First-principles data

With HSE06 on r2SCAN geometries, we obtain for an O atom (bonded to 2 Ga and 1 Zn; 3.95 Å from the defect) at an O vacancy holding two H (charge +2; as one H on metal and a hydroxyl; the missing O was bonded to 1 In, 1 Ga and 2 Zn; nearest metals Ga at 1.8 Å, In at 2.1 Å, Zn at 2.4 Å, Zn at 2.5 Å and In at 3.5 Å) in InGaZnO4 quenched into the amorphous state at 270 K ps⁻¹ (remark: such values missed their lab check; a learned potential made the glass) a C_Q(¹⁷O) of -3.94 MHz.